First-principles data

orthorhombic Al₅PAsSb₃ [Imm2] | PET-MAD-S 1.6 (machine-learned potential) | elastic Debye temperature: 332.0 K
MgPSe3, S substituting for Se in a sheet, 1 in 24 | PBEsol | ionization potential: 5.9 eV
Ca3La3Sn4 [Amm2], Zr substituting for La (site 1 of 2), 1 in 9 | AM05 | density of states within about 0.4 eV of the Fermi level: 0.664 states/eV per atom
tetragonal Zn₂Pd₄Ca [I4/mmm] | r2SCAN | density of states within about 0.4 eV of the Fermi level: 0.367 states/eV per atom